DFT results

* zirconium vanadium oxide (ZrVO4) (space group I4_1/a): r2SCAN+U (remark: has imaginary modes) most negative vibrational frequency of the lattice -73 cm⁻¹, largest phonon frequency in the Brillouin zone 834 cm⁻¹, highest longitudinal-optic mode frequency at the Brillouin zone centre 806 cm⁻¹
* lanthanum magnesium arsenide (LaMg3As3) (space group P6_3/mmc): r2SCAN+rVV10 (remark: has imaginary modes) most negative vibrational frequency of the lattice -43 cm⁻¹, largest phonon frequency in the Brillouin zone 359 cm⁻¹, highest longitudinal-optic mode frequency at the Brillouin zone centre 359 cm⁻¹